DFT results

Calculations on LiCaVO4 in Cmcm with r²SCAN yield a formation energy of -2.88 eV/atom.
Calculations on ScTiN in Pnma with r²SCAN yield a formation energy of -1.36 eV/atom.
With r²SCAN+rVV10, we obtain for Sb4O6I in C2/m a formation energy of -1.27 eV/atom.
Calculations on Ti3Ru4Al in Pmmm, no. 47 with r²SCAN yield a formation energy of -0.85 eV/atom.
With r²SCAN, we obtain for Cm2OS2 in P2_1/c, no. 14 a formation energy of -2.76 eV/atom.
Calculations on TiFeCoGe in F-43m, no. 216 with r²SCAN yield a formation energy of -0.38 eV/atom.
With r²SCAN, we obtain for LiBaNpF8 in I-4 a formation energy of -3.67 eV/atom.
Calculations on Y2Ru2Sn in C2/c, no. 15 with r²SCAN yield a formation energy of -0.53 eV/atom.
Calculations on La2PtGa in P2_1/m, no. 11 with r²SCAN yield a formation energy of -0.93 eV/atom.
With r²SCAN, we obtain for MgCu4Au5 in P4/mmm, no. 123 a formation energy of -0.16 eV/atom.
Calculations on La3Zn8Al3 in Immm, no. 71 with r²SCAN yield a formation energy of -0.39 eV/atom.
Calculations on Y5Se6 in C2/m with r²SCAN+rVV10 yield a formation energy of -2.16 eV/atom.
With r²SCAN, we obtain for HfCo5 in P6/mmm, no. 191 a formation energy of -0.08 eV/atom.
With r²SCAN+rVV10, we obtain for C12H9Cl4NO2 in P-1, no. 2 a formation energy of -0.24 eV/atom.
With r²SCAN, we obtain for Ba4SrPd2 in Ima2 a formation energy of -0.33 eV/atom.
With r²SCAN, we obtain for MgAlCrS4 in Imma, no. 74 a formation energy of -1.29 eV/atom.
Calculations on Ba2Pt4AuGa3 in P-4m2, no. 115 with r²SCAN yield a formation energy of -0.79 eV/atom.
With r²SCAN, we obtain for Nb6PtAg in Pm-3 a formation energy of -0.14 eV/atom.
Calculations on Ti2V3W2 in R-3m, no. 166 with r²SCAN yield a formation energy of -0.02 eV/atom.
With r²SCAN+rVV10, we obtain for TaO2Cl in Cmcm a formation energy of -2.69 eV/atom.
Calculations on Na2YTiS4 in P2/m with r²SCAN yield a formation energy of -1.83 eV/atom.
With r²SCAN+rVV10, we obtain for In3OCl7 in P3m1 a formation energy of -1.47 eV/atom.
With r²SCAN+rVV10, we obtain for CsBiS2 in R-3m, no. 166 a formation energy of -0.94 eV/atom.
Calculations on La3RuTe2 in I4/mmm, no. 139 with r²SCAN+rVV10 yield a formation energy of -1.27 eV/atom.
With r²SCAN, we obtain for YMn5Al7 in Cm, no. 8 a formation energy of -0.32 eV/atom.
Calculations on Hf3CoIrCuAl3 in P-6, no. 174 with r²SCAN yield a formation energy of -0.67 eV/atom.
With r²SCAN+rVV10, we obtain for NaSrTbCl6 in P-31c a formation energy of -2.63 eV/atom.
With r²SCAN, we obtain for Ca2BiNbO6 in Cmc2_1, no. 36 a formation energy of -2.71 eV/atom.
With r²SCAN+U, we obtain for Tutton's salt Tl2Fe(SO4)2·6H2O a formation energy of -1.30 eV/atom.
Calculations on KAgLaCl5 in C2/c with r²SCAN+rVV10 yield a formation energy of -2.08 eV/atom.
Calculations on Pb2SnCl8 in C2/m, no. 12 with r²SCAN+rVV10 yield a formation energy of -1.30 eV/atom.
Calculations on Rb2NaInCl6 in Fm-3m, no. 225 with r²SCAN+rVV10 yield a formation energy of -1.99 eV/atom.